Simulation summary

TaPt₆Ga intermetallic (#123)
functional: rMS-RPBEl
density of states within about 0.4 eV of the Fermi level: 0.318 states/eV per atom